First-principles data

According to PBEsol on HSE06 geometries, the vacancy-F pair (Vac_Al–F_O) in α-Al2O3 (R-3c, rhombohedral) (charge -1, spin 1/2, about C1 symmetry, nucleus: Al with 6 O at 1.82 to 2.01 Å, 1.87 Å from the atom with the most spin) (remark: the isotropic part lacks core polarization) has an isotropic hyperfine parameter a for ²⁷Al of -15.5 MHz and a ²⁷Al dipolar hyperfine coupling b (A∥ = a_iso + 2b) of 0.86 MHz.
According to r2SCAN on HSE06 geometries, the N-H pair (N_i–H_i) in wurtzite AlN (charge -1, spin 1/2, about Cs symmetry, nucleus: Al with 4 N at 1.78 to 1.89 Å, 3.33 Å from the atom with the most spin) (remark: this charge is never the stable one; the isotropic part lacks core polarization) has an isotropic hyperfine parameter a for ²⁷Al of -4.81 MHz and a ²⁷Al dipolar hyperfine coupling b (A∥ = a_iso + 2b) of 1.98 MHz.